Computed values

| formula | space group | case | method | dopant donor level below the conduction-band bottom, by HSE06 [eV] | defect's acceptor level by HSE06, above the valence-band top [eV] | defect's deepest level by HSE06, from the nearer band edge [eV] |
|---|---|---|---|---|---|---|
| NaLi₂BO₃ | P2₁/m, monoclinic | fluorine dopant on an oxygen site | the study of a defect in HSE06 (with r2SCAN's lattice and size correction) | 1.92 | 4.67 | 1.92 |
| BiBeSiBO₆ | Pca2₁, orthorhombic | aluminum dopant on a beryllium site | the study of a defect in HSE06 (with r2SCAN+rVV10's lattice and size correction) | 0.74 | 4.87 | 0.74 |
| Sr2P2S6 | P21/c | Cl on S's site | the study of a defect in HSE06 (with r2SCAN+rVV10's lattice and size correction) | 2.20 | 2.11 | 2.11 |
| orthorhombic perovskite YGaO₃ | - | fluorine dopant on an oxygen site | the study of a defect in HSE06 (with r2SCAN's lattice and size correction) | 0.21 | 5.58 | 0.21 |
| AgSc(CO3)2 | R-3 | Cd on Ag's site | the study of a defect in HSE06 (on r2SCAN+rVV10's structures) | 0.68 | 4.25 | 0.68 |
| LuWO₄Cl | P4/nmm, tetragonal | fluorine dopant on an oxygen site | the study of a defect in HSE06 (on r2SCAN's structures) | 1.42 | 5.24 | 1.42 |